Simulation summary

We ran r2SCAN+rVV10 on GaN(0001), with three F for every four top Ga atoms, after replacing 1.9 N per nm² by 3 F each (surface unit cell of 1.05 nm²) (remark: from a provisional projection; the polar slab has an unscreened field) and found that its mean F-Ga ICOHP for added F bonded to 2 Ga is -3.92 eV and its mean ICOBI per F–Ga bond, added F with 2 Ga neighbours is 0.35.